Simulation summary

IrPd2Sn4, (10-11) film, about 11 Å thick (on the ordered crystal's own axes), with Pb for the outermost Sn by HSE06 hybrid DFT -> calculated band gap 0.00 eV
hexagonal TaNiGa (space group No. 189), (10-10) surface plane, 10.9 Å film by r²SCAN+rVV10 -> surface formation energy 3.03 J/m2
monoclinic RbHgBr3 (space group No. 12), (001) surface plane, 10.2 Å film by HSE06 hybrid DFT -> surface formation energy 0.05 J/m2
tetragonal LaCoBN (space group No. 129) by BLYP -> DOS near EF (about ±0.2 eV) 0.235 states/eV per atom